Calculated properties

* hydroxylated (101) surface of α-cristobalite SiO2 with 4.9 single silanol groups nm⁻², etch step (*O)2ZrF2 + HF(g) → (*O)ZrF3···*OH (HF adding across the Zr-O back bond; once the site has reacted with 1 HF; Zr in place of the reacting Si atom; the site also has a dative bond to *OH), lateral cell area of 1.63 nm²: rev-vdW-DF2//r2SCAN+rVV10 (remark: not checked against measurements) adsorption energy before reaction (negative if bound) -0.60 eV, reaction energy (from the separated reactants to the product) -0.65 eV, reaction energy (from the separated reactants to the product, at the best site found) -0.77 eV
* copper in place of an nickel atom in amorphous Ni50Ta50, arithmetic mean over sites: r2SCAN meta-GGA (remark: not checked against measurements; a learned potential made the glass; only 2 sites gave a value; sites were chosen for an easy hop of the host's atom) binding energy to a neighbouring Ni vacancy (positive if they attract) -0.09 eV, barrier to hop into a neighbouring Ni vacancy 1.47 eV
* the reaction SiI2N(CH3)2* → N(CH3)2* + SiI2* on Si-terminated tetragonal MoSi2(112): harmonic transition-state theory on rev-vdW-DF2 (remark: this method missed its lab check on barriers) log10 of the forward rate constant in s⁻¹ (200 °C) 10.9, log10 of the forward rate constant in s⁻¹ (300 °C) 11.3, log10 of the forward rate constant in s⁻¹ (400 °C) 11.6
* CuAl2 in I4/mcm, point defect O_i, theta phase, supercell of 96 atoms when defect-free: r2SCAN meta-GGA shortest O-Al distance 1.92 Å, coordination number of O 4, relaxation volume 5.4 Å³, lowest principal value of the elastic dipole tensor 0.9 eV, middle principal value of the elastic dipole tensor 5.5 eV, highest principal value of the elastic dipole tensor 5.5 eV
* GaN, point defect Cr_Ga, spin state with total moment 3 μB for defect charge 0 and 4 μB for defect charge -1: DD-r2SCAN mass-weighted displacement ΔQ between the charge states (0/-1) 1.24 amu^½ Å, largest displacement of an atom between the charge states (0/-1) 0.14 Å
* SiH adsorbed on W(110): r2SCAN+rVV10//rev-vdW-DF2 (remark: the same calculation in rev-vdW-DF2 missed its lab check) formation energy (against SiH4(g) and H2(g)) -1.90 eV
* gas-phase reaction Sr(acac)2 → Sr(acac) + acac, acac: acetylacetonato: CCSD(T)//PBE0-D3(BJ) (remark: not checked against measurements) bond dissociation enthalpy at 298 K 491.7 kJ/mol
* Cs single atom + 2 V_S (adjacent, both top layer) in free-standing 1H-MoS2 monolayer, adsorption from the upper side, relaxed: r2SCAN+rVV10 Bader charge of Cs 0.88 e, Hirshfeld moment of Cs 0.01 μB, net spin moment 1 μB, shortest Cs-S distance 3.59 Å, shortest Cs-Mo distance 4.10 Å
* H2O adsorbed on the hydroxylated (1-102) surface of α-Al2O3 carrying 4.1 terminal and 4.1 bridging OH per nm², molecular adsorption, coverage 0.82 nm⁻²: r2SCAN+rVV10 shortest bond from adsorbate O to surface Al 1.88 Å, shortest hydrogen bond (O-H···O, from the adsorbate's H to the acceptor) 1.66 Å, largest change in O-H bond length on adsorption 0.039 Å
* VSi2 in P6222, point defect Ti_V: DFT (PBEsol) (remark: not checked against measurements) formation energy relative to that of Ti's most stable site (extreme V-rich limit, where a native defect costs no energy) 0.14 eV, formation energy relative to that of Ti's most stable site (extreme Si-rich limit, where a native defect costs no energy) 0.00 eV, formation energy relative to that of Ti's most stable site (chemical potentials midway between their two extremes) 0.00 eV
* non-crystalline In–Ga–Zn oxide with [In]:[Ga]:[Zn] = 1:1:2, Zn atom (bonded to 4 O; 3.34 Å from the defect) at an O vacancy (charge +2; the missing O was bonded to 2 In and 2 Zn; nearest metals Zn at 2.1 Å, In at 2.1 Å, In at 2.5 Å, Zn at 2.7 Å and Zn at 3.3 Å): HSE06 on r2SCAN geometries (remark: such values missed their lab check; a learned potential made the glass) quadrupole coupling C_Q of ⁶⁷Zn -27.0 MHz
* monoclinic Ga2O3, point defect Mg_Ga, charge 0, spin 1/2, on the Ga site with 6 O at a mean 2.00 Å, about C1 symmetry, nucleus: Ga with 4 O at 1.81 to 1.92 Å, 1.92 Å from the atom with the most spin: r2SCAN on HSE06 geometries quadrupole coupling eQVzz/h of ⁶⁹Ga 29.4 MHz, net spin on the atom (in its Voronoi cell) -0.006 electrons